crystal, symmetry, system, theory, E_vac − EF [eV]
Nb3W4Mo, P4mm, "(110)-oriented surface, 11.2 Å thick film", PBEsol, 4.7
InSn2, -, "slab cut parallel to the (001) plane, approximately 7 Å thick, with Sb on the outermost Sn sites", vdW-DF3-opt1, 4.7